Calculated properties

HSE06 gives a film with its surfaces parallel to the (001) planes of ordered Hf₀.₅Ti₀.₅O₂ (thickness t ≈ 7 Å (ordered-cell indices)) a calculated band gap of 4.70 eV.
AM05 gives a substitutional Ni impurity at the Al site (NiAl) in cubic RhAl₂ [Fm3̄m, cubic] (1 in every 16 substituted) (remark: doubtful) a substitution energy of 1.44 eV.
PBE+D3(BJ) gives a substitutional Bi impurity at the S site (BiS) in hexagonal WS₂ [P6₃/mmc, hexagonal] (1 in every 16 substituted) a substitution energy of 3.02 eV.
PBE+D3 gives a nanosheet of orthorhombic ordered SnS₁.₅Se₀.₅ [Pmc2₁, orthorhombic] (layer count 2) a calculated band gap of 0.87 eV.
r²SCAN predicts that neutral interstitial H (Hᵢ) in fluorite-type LaH₂ [Fm3̄m, cubic] (48-atom host supercell) has a largest shift of a host atom of 0.052 Å.
r²SCAN predicts that the (001) surface of FeSi-type OsSi [P213] (9.5 Å film) has a calculated band gap of 0.00 eV. Experimentally, bulk OsSi (cubic, P213) has a band gap of 0.34 eV.
SevenNet-0+D3(BJ) (machine-learned potential) predicts that a substitutional N impurity at the O site (NO) (next to 6 Mg) in tetragonal Mg₆CdZnO₈ [P4/mmm, tetragonal] (1 in every 16 substituted) has a substitution energy of 4.46 eV.
LDA predicts that a neutral missing S atom (VS) (site 2 of 4) in trigonal WSSe [P3m1, trigonal] (36 atoms per supercell, pure elements as reference) (remark: doubtful: it includes the strain energy of another functional's geometry) has a defect formation energy of 4.23 eV.
optB88-vdW gives the orthorhombic HfMo₂Si₆(001) surface [C222, orthorhombic] (13.0 Å thin film) a work function of 4.50 eV.
GGA-PBE predicts that a nanosheet of Pb₃Bi₂Sb₄Te₁₂ has an ionization energy of 5.22 eV.
PBE+rVV10L gives IrPtO4 [Cmmm] (remark: doubtful: it includes the strain energy of another functional's geometry) an energy of formation of -0.68 eV/atom.
GGA-PBEsol gives a film with its surfaces parallel to the (110) planes of NiAg (approx. thickness 8 Å, Cu instead of the outermost Ag) a mean distance to the nearest neighbour of 2.450 Å, a height between the outermost atoms of 6.347 Å and a distance from a replaced site to the nearest atom of the rest of the film of 2.355 Å.
GGA-PBEsol gives GaAlN2 [P3m1] a volume of 10.9 Å³/atom.
GGA-PBEsol gives monoclinic CoNiGeSi [P2₁/m, monoclinic] a density of states within about 0.2 eV of the Fermi level of 0.368 states/eV per atom.
LDA predicts that a nanosheet of rhombohedral TiFeI₆ [R3, rhombohedral] (1-layer-thick film) has a net moment of 0.50 μB/atom.
LDA predicts that orthorhombic AlGaPAs [Pmc2₁, orthorhombic] has a volume of 21.2 Å³/atom.
PET-OMat-S (machine-learned potential) gives the (100) surface of LaNiSi [I41md] (8.4 Å film) a surface energy of 1.11 J/m2.
PET-MAD-S 1.6 (machine-learned potential) predicts that trigonal ordered Mg₀.₅Cd₀.₅Se [P3m1, trigonal] has a volume of 27.5 Å³/atom.
GGA-PBE predicts that the hexagonal ordered Sc₂In₀.₅Ga₀.₅(112̄0) surface [P6̄m2, hexagonal] (5.0 Å thin film) has a surface energy of 1.10 J/m2.
GGA-PBEsol gives a neutral missing Si atom (VSi) in monoclinic SnSi₂O₆ [C2/c, monoclinic] (36-atom host supercell) (remark: doubtful: the moment doesn't fit the electron count, so bands are partly filled on this k-mesh) a net spin moment of the cell of 2.786 μB and a largest spin moment on one atom of 0.985 μB.
GGA-PBEsol gives a neutral missing In atom (VIn) in monoclinic InAl₅ [C2/m, monoclinic] (supercell size: 36 atoms, chemical potential limit: In-rich) (remark: doubtful: it includes the strain energy of another functional's geometry) a defect formation energy of 0.30 eV.
GGA-PBE predicts that the rhombohedral WTi₃C₄(112̄0) surface [R3̄m, rhombohedral] (6.1 Å thin film) has a surface energy of 3.23 J/m2.
r²SCAN predicts that the cubic LiIn(110) surface [Pm3̄m, cubic] (18.9 Å thin film) has a density of states within about 0.2 eV of the Fermi level of 0.307 states/eV per atom.
GGA-PBE predicts that the (010) surface of Ta2WCN2 [Amm2] (13.8 Å film) has a mean distance to the nearest neighbour of 2.047 Å, a distance between the film's outermost nuclei of 12.69 Å and a shortest distance between two atoms of 1.972 Å.
GGA-PBEsol gives a neutral missing Sn atom (VSn) (next to 2 S and 4 Se) in a sheet of SnSSe (27-atom host supercell) (remark: doubtful) an electron affinity of 5.06 eV.
WC gives a neutral As vacancy in zinc-blende InAs [F-43m] (32-atom cell) (remark: doubtful) a net spin moment of the cell of 0.000 μB and a largest spin moment on one atom of 0.000 μB.
GGA-PBEsol gives cubic ordered Rb₀.₂₅Na₀.₇₅F [Pm3̄m, cubic] a density of 3.002 g/cm³, a mean distance to the nearest neighbour of 2.516 Å, a lattice constant a of 5.032 Å, a mean distance from Na to its 6 nearest neighbours of 2.516 Å and a mean distance from Rb to its 6 nearest neighbours of 2.516 Å.
LDA predicts that trigonal ordered Si₀.₂₅Ge₀.₇₅ [P3m1, trigonal] (-0.75% biaxial strain in the (0001) plane) has a lattice constant a of 3.892 Å and a lattice constant c of 12.90 Å.
GGA-PBEsol gives the cubic CaHfIrZn(110) surface [F4̄3m, cubic] (7.0 Å thin film) a surface energy of 1.07 J/m2.
GGA-PBEsol gives a sheet of Sn3SSe5 (remark: doubtful) an electron affinity of 5.20 eV.
r²SCAN predicts that a sheet of Hf2ZrS6 has an ionization energy of 6.65 eV.
GGA-PBEsol gives the orthorhombic Si₃C(110) surface [Imm2, orthorhombic] (12.9 Å thin film) a surface energy of 1.51 J/m2.